Computed values

orthorhombic PdPtS2 (space group Pmna) by r2SCAN → mean onsite force constant of the palladium atoms 199 N/m, mean onsite force constant of the platinum atoms 241 N/m, mean onsite force constant of the sulfur atoms 237 N/m